Simulation summary

Compound, Space group, System, Theory, Result
Ni3Cu3Sn2, "Pmm2, #25", (100) plane strained biaxially by +1%, r2SCAN, longest Ni bond length in the first coordination shell 2.759 angstrom; lattice strain perpendicular to the (100) planes -0.897 %
Na2NiO2, "Immm, #71", +2% strain applied along the [100] axis, PBEsol, longest Ni bond length in the first coordination shell 1.886 angstrom; average lateral strain -0.355 %
MnNiF4, "Cmmm, #65", (001) plane strained biaxially by +2%, PBEsol, longest Ni bond length in the first coordination shell 2.030 angstrom; lattice strain perpendicular to the (001) planes -1.858 %
MnCoNi2, Pmmm, -, PBEsol, longest Ni bond length in the first coordination shell 2.523 angstrom
AgCu4NiSn2, "Amm2, #38", (100) plane strained biaxially by +1%, PBEsol, longest Ni bond length in the first coordination shell 2.912 angstrom; lattice strain perpendicular to the (100) planes -1.031 %
VPtNi, "Imm2, #44", -, PBE, longest Ni bond length in the first coordination shell 2.752 angstrom
Ru2IrNi, "P2/m, #10", at p = 20 GPa, PBEsol, longest Ni bond length in the first coordination shell 2.608 angstrom; relative volume variation -5.256 %
Hf2CoNi3Si4, "C222, #21", (001) plane strained biaxially by -0.75%, PBE, longest Ni bond length in the first coordination shell 2.261 angstrom; lattice strain perpendicular to the (001) planes 0.671 %
Au2Ni3Sn2, "C2/m, #12", +1.5% strain applied along the [001] axis, PBE, longest Ni bond length in the first coordination shell 2.733 angstrom; average lateral strain -0.677 %
YZr2Ni3Al3, "Imm2, #44", (001) plane strained biaxially by -2.4%, PBE, longest Ni bond length in the first coordination shell 2.794 angstrom; lattice strain perpendicular to the (001) planes 2.193 %
NiCu, "Cmmm, #65", at p = 3 GPa, PBE, longest Ni bond length in the first coordination shell 2.930 angstrom; relative volume variation -1.685 %
PdNiGe2, Pmn21, +1% uniaxial strain along [001], PBE, longest Ni bond length in the first coordination shell 2.942 angstrom; average lateral strain -0.351 %
ordered NiSi0.25Ge0.75, "Pm, #6", (001) plane strained biaxially by +1%, r2SCAN, longest Ni bond length in the first coordination shell 2.843 angstrom; lattice strain perpendicular to the (001) planes -1.074 %
Pt2Mo-type VNi2, "Immm, #71", -, PBE, longest Ni bond length in the first coordination shell 2.554 angstrom
orthorhombic NiGe, Pnma, -0.8% uniaxial strain along [100], PBEsol, longest Ni bond length in the first coordination shell 2.778 angstrom; average lateral strain 0.302 %
Ni3Sn4, "C2/m, #12", (001) plane strained biaxially by -0.5%, PBEsol, longest Ni bond length in the first coordination shell 2.728 angstrom; lattice strain perpendicular to the (001) planes 0.448 %
Ag2NiSn, "Pmm2, #25", (001) plane strained biaxially by +1.5%, PBEsol, longest Ni bond length in the first coordination shell 3.004 angstrom; lattice strain perpendicular to the (001) planes -2.062 %
Fe5Ni, Cmmm, +1% uniaxial strain along [100], PBEsol, longest Ni bond length in the first coordination shell 2.414 angstrom; average lateral strain -0.421 %
PtPd2NiGe4, "Pm, #6", (001) plane strained biaxially by -2.25%, PBE, longest Ni bond length in the first coordination shell 2.565 angstrom; lattice strain perpendicular to the (001) planes 2.834 %
ordered NiGe0.25Si0.75, "Pm, #6", (001) plane strained biaxially by -1.5%, PBE, longest Ni bond length in the first coordination shell 2.799 angstrom; lattice strain perpendicular to the (001) planes 1.398 %
Ta3NiSi4, "Pm, #6", (001) plane strained biaxially by -1.5%, PBEsol, longest Ni bond length in the first coordination shell 2.981 angstrom; lattice strain perpendicular to the (001) planes 2.899 %
Ni2InSb, "Pmma, #51", -, PBE, longest Ni bond length in the first coordination shell 2.649 angstrom
ScNbNi2, "Pm, #6", +1.5% strain applied along the [001] axis, PBE, longest Ni bond length in the first coordination shell 3.055 angstrom; average lateral strain -0.626 %
FePtNi6, Pmm2, -1% biaxial strain in the (010) plane, PBEsol, longest Ni bond length in the first coordination shell 2.628 angstrom; lattice strain perpendicular to the (010) planes 1.063 %